Computed values

## an O vacancy in amorphous InGaZnO4, Fermi level at the conduction band minimum, against ½O2
r²SCAN results
remark: a learned potential made the glass; not checked against measurements
σ(E_f) at the most stable site across samples, q = +2: 0.17 eV
σ(E_f) at the most stable site across samples, q = 0: 0.16 eV

## CHCC(a) → CHC(a) + C(a) on the molybdenum (111) surface
harmonic transition-state theory on optB88-vdW//rev-vdW-DF2 results
remark: the same calculation in rev-vdW-DF2 missed its lab check on barriers
log10 of the forward rate coefficient in s⁻¹ at 200 °C: 1.5
log10 of the forward rate coefficient in s⁻¹ at 300 °C: 3.5
log10 of the forward rate coefficient in s⁻¹ at 400 °C: 4.9
log10(k_rev/s⁻¹) at 300 °C, per site at unit coverages: 2.1

## amorphous SiO2 with 4.1×10¹⁴ OH/cm², reaction O-H* + O-AlCl2* → (O)2AlCl* + HCl (later ligand exchange; following O-H* + AlCl3 → O-AlCl2* + HCl; the grafted Al is bonded to one O and one OH of the surface), 1.45 nm² surface cell
r²SCAN+rVV10 results
remark: one patch of a glass that a learned potential made
d(H–Cl) at the TS (bond formed): 1.30 Å
d(O–H) at the TS (bond cleaved): 2.29 Å
d(Al–Cl) at the TS (bond cleaved): 2.36 Å
lower bound on the magnitude of the imaginary frequency at the transition state: 444 cm⁻¹

## F/Si(100)-(2×1) with F-Si-Si-F dimers, etch step F2(g) → F (on a further Si and a further Si) + F (on a further Si), with the surface's Si-Si parted (the first reaction of F2 near the Si-O back bond of (*O)2(*SiF)SiF; O inserted in two of its back bonds), 1.18 nm² surface cell
r²SCAN+rVV10 results
remark: the saddle may be that of another motion
change in outward dipole moment per cell from the initial surface to the transition state: 0.04 e Å
transition-state Hirshfeld charge of the reacting silicon atom: 0.46 e

## Σ99 (557)[1-10] symmetric tilt grain boundary in rock-salt MgO
HSE results
remark: from thin grains and few k-points, so it can be tenths of an eV off; the two grains' band edges are offset, which narrows the gap
computed band-gap energy: 5.09 eV
position of the highest occupied level relative to the bulk valence band edge: 0.37 eV
energy of the lowest empty state relative to the bulk conduction-band edge: -0.90 eV

## freestanding HfO2 membrane with (001) faces and 6 cation layers, derived from the tetragonal P42/nmc polymorph, 3.6 × 3.6 × 5.2 Å cell setting, -3% equibiaxial strain, adsorbate-free
r²SCAN+rVV10 results
remark: this method missed its lab check
expansion (+) or contraction (−) of the 1–2 cation layer spacing relative to bulk (numbering starts at the outermost layer, both faces averaged): 2.0 %
expansion (+) or contraction (−) of the 2–3 cation layer spacing relative to bulk (numbering starts at the outermost layer, both faces averaged): 1.0 %
expansion (+) or contraction (−) of the 3–4 cation layer spacing relative to bulk (numbering starts at the outermost layer, both faces averaged): 0.7 %

## cyclo[C(C(C)(CH3))CHCHC(CH)CHCH]* + O* → cyclo[C(C(C)(CH3))CHCHC(C)CHCH]* + OH* on Ru(10-11)
RPBE//rev-vdW-DF2 results
transition-state energy relative to the separately adsorbed reactants: 1.31 eV

## β-Si3N4(0001) with surface group densities of 6.0 nm⁻² (OH) and 6.0 nm⁻² (NH), (dimethylamino)trimethylsilane adsorbed, lateral cell area 1.50 nm², under 10 Pa of gas
transition-state theory on HSE06-D3(BJ)//r²SCAN+rVV10 results
remark: not checked against measurements; the slab has a lower form
base-10 logarithm of the equilibrium fractional coverage of the intact adsorbate at 250 °C, without reactions: -4.6

## O-site N dopant in amorphous InGaZnO (In/Ga/Zn = 5/1/3), site-averaged
HSE results
remark: a learned potential made the glass; not checked against measurements, and a related check on crystals missed; the sites that gave a value needn't be typical
reaction energy ΔE for V_O (charge 0) + ½N2 → filled site (charge -1) with EF at the conduction band minimum (negative if favourable): 0.76 eV
reaction energy ΔE for V_O (charge +2) + ½N2 → filled site (charge -1) with EF at the conduction band minimum (negative if favourable): 1.29 eV

## 2H-WSe2 (space group P63/mmc) with Ta replacing 3.12% of the W atoms (5.0×10²⁰ cm⁻³), layered crystal in bulk form, neutral dopant superlattice, r2SCAN+rVV10 cell parameters of the undoped host, SOC excluded
LAK on r²SCAN+rVV10 geometries results
remark: the same calculation in HSE06 missed its lab check; the sampled k-points may miss some valleys
optical m* for p-type carriers: 0.867 mₑ
Drude plasma frequency: 0.895 eV